First-principles data

According to DFT-r2SCAN, Ca2ThTe2S2 [Cmmm] has a directional harmonic mean hole mass ⟨1/mh*⟩⁻¹ of 0.415 mₑ, a highest Gamma-point phonon wavenumber of the calculated cell of 254.6 cm⁻¹ and an energy relative to the composition-weighted average of Ca2ThTe4 and Ca2ThS4 in their Cmmm forms of 47.31 meV per atom.
According to DFT-PBEsol, Pb6S2Se3Te [C2/m] (remark: doubtful: the gap is so narrow that the bands may be inverted) has a directional harmonic mean hole mass ⟨1/mh*⟩⁻¹ of 0.103 mₑ.
According to DFT-r2SCAN, In2Ga3PAs4 [R3m] has a directional harmonic mean hole mass ⟨1/mh*⟩⁻¹ of 0.108 mₑ.
At the DFT-r2SCAN level, CsK3Ag2Sb2 [Pm] (remark: doubtful) shows a directional harmonic mean hole mass ⟨1/mh*⟩⁻¹ of 2.775 mₑ.
According to TASK, Ga2Hf2O7 [C2/m] has a directional harmonic mean hole mass ⟨1/mh*⟩⁻¹ of 1.718 mₑ.
According to rVV10, WMo2S5Te [Cm] has a directional harmonic mean hole mass ⟨1/mh*⟩⁻¹ of 0.879 mₑ.
At the MS1 level, GeSSe [Cc] (remark: doubtful) shows a directional harmonic mean hole mass ⟨1/mh*⟩⁻¹ of 0.687 mₑ.
According to rev-vdW-DF2, Sn4AsI5 [C2/m] has a directional harmonic mean hole mass ⟨1/mh*⟩⁻¹ of 0.117 mₑ.